Computed values

Task: estimate the HISS result for a substitutional S impurity in diamond cubic silicon (net spin 0 μB at charge +2 and 1 μB at charge +1).
Answer: mass-weighted displacement ΔQ between the charge states (+2/+1) 0.42 amu^½ Å and largest displacement of an atom between the charge states (+2/+1) 0.02 Å

Q: What does r²SCAN give for O on Ge's site in zinc-blende GeSi in F-43m?
A: The distance from the O atom to its nearest neighbour, Si (charge 0) is 1.70 Å, the displacement of the O atom from the lattice site (charge 0) is 1.00 Å, the distance from the O atom to its nearest neighbour, Si (charge -1) is 1.69 Å and the displacement of the O atom from the lattice site (charge -1) is 1.26 Å.

Task: estimate the rev-vdW-DF2 result for CH3CHCH adsorbed on Si-terminated tetragonal MoSi2(112) (remark: this method missed its lab check).
Answer: formation energy (against CH4(g) and H2(g)) 2.16 eV

Q: What does B2GP-PLYP-D3(BJ)//ωB97X-D3(BJ) give for the ionizing electron–FeH<sub>2</sub>(CO)<sub>4</sub> collision producing FeH<sub>2</sub>(CO)<sub>3</sub> + CO⁺ + 2e in the gas phase (remark: not checked against measurements)?
A: The thermochemical threshold energy at 0 K is 16.52 eV.

Q: What does HSE06+D3(BJ) give for an O vacancy near the interface of amorphous HfO2 on monolayer MoS2 (4.2 Å into the amorphous HfO2 from interface 1, at a site bonded to 3 Hf) (remark: one site in one model; one charge is only metastable; a lower structure may be missing; this method missed its lab check)?
A: The transition level above valence band of monolayer MoS2 (+2/+1) is 2.74 eV, the transition level below conduction band of monolayer MoS2 (+2/+1) is -0.62 eV, the transition level above valence band of amorphous HfO2 (+2/+1) is 3.59 eV, the transition level below conduction band of amorphous HfO2 (+2/+1) is 1.96 eV, the transition level above valence band of monolayer MoS2 (+2/0) is 2.73 eV and the transition level below conduction band of monolayer MoS2 (+2/0) is -0.61 eV.

Q: What does HSE06 give for interstitial H next to interstitial N in wurtzite AlN in P63mc (charge -1, spin 1/2, about Cs symmetry, nucleus: N with 1 H at 1.01 Å and 3 Al at 1.78 to 1.95 Å, part of the defect, 2.0 Å from the atom with the most spin) (remark: this charge is never the stable one)?
A: The net p spin on the atom (in its PAW sphere) is 0.117 electrons.

Q: What does RPBE ΔSCF on r²SCAN+rVV10 geometries give for an Al atom (bonded to 3 C, and to Si and Ti of the surface) of intact adsorbed AlEt3 on clean C54 TiSi<sub>2</sub>(001) surface (coverage 0.64 per nm²) (remark: not checked against measurements; the thin slab distorts; the surface is metastable, as it has a lower form)?
A: The core-level Al 2p3/2 binding-energy shift (relative to Al bonded to 3 C in gaseous AlEt3, after adding the adsorbate-free surface's work function) is -2.78 eV.

Task: estimate the scalar-relativistic ωB97M-V result for a neutral N atom interacting with a neutral Sc atom in vacuum (lowest electronic state found, relative to the separate atoms) (remark: not checked against measurements; the basis may hold a barely bound electron too tightly).
Answer: interaction energy (0.5 Å apart) 387.2 eV

Q: What does r²SCAN+rVV10 give for a neutral Zn atom on Ga's site in clean GaP(001)-2×4 with mixed dimers (2.36 nm² cell)?
A: The Bader charge of the Zn atom (in the top atomic layer) is 0.35 e, the Bader charge of the Zn atom (in the second atomic layer (a fourfold site next to one cation)) is 0.56 e, the Bader charge of the Zn atom (in the second atomic layer (a fourfold site next to two cations)) is 0.38 e, the Bader charge of the Zn atom (in the second atomic layer (a threefold site next to one cation)) is 0.51 e, the Bader charge of the Zn atom (in the fourth atomic layer) is 0.70 e and the Bader charge of the Zn atom (in the sixth atomic layer) is 0.66 e.

Task: estimate the r²SCAN result for C-doped tetragonal ZrO<sub>2</sub> (P42/nmc) with 6.25% of the cation sites substituted (stress-free, one quasi-random Zr30C2O64 cell) (remark: the same calculation in r2SCAN+rVV10 missed its lab check; the tetragonal cell is distorted, and is tetragonal only on average).
Answer: energy relative to the polar Pca21 phase 9.6 meV per formula unit

Q: What does HSE06 give for an O vacancy adjacent to O-site S in α-quartz silica in P3<sub>2</sub>21 (net spin 1 μB at charge -1 and 0 μB at charge -2, in a metastable form at charge -1) (remark: the same atoms are lower as another defect; it has rearranged away from the named sites; one vibration describes it poorly; such values missed their lab check)?
A: The Huang Rhys factor (charge -1, from the geometry of charge -2) is 110, the effective phonon energy (charge -1, along the -1/-2 configuration coordinate) is 24 meV, the Huang Rhys factor (charge -2, from the geometry of charge -1) is 75, the effective phonon energy (charge -2, along the -1/-2 configuration coordinate) is 26 meV and the emission width at 0 K (hole capture at charge -2) is 0.54 eV.

Q: What does TASK on r²SCAN geometries give for ZnO:La (P63mc, [La] = 1.2×10²¹ cm⁻³, 2.78% of Zn sites) (periodic array of neutral dopants, at the undoped r2SCAN lattice, no spin-orbit coupling) (remark: not checked against measurements)?
A: The band velocity relative to the undoped band's (corrected for the array's band folding, at the Fermi surface) is 0.99, the spectral weight kept by the unfolded band (at the Fermi surface) is 94 %, the share of the band on La (at the Fermi surface) is 1.6 % and the share of the band on the replaced atom before doping (at the Fermi surface) is 1.2 %.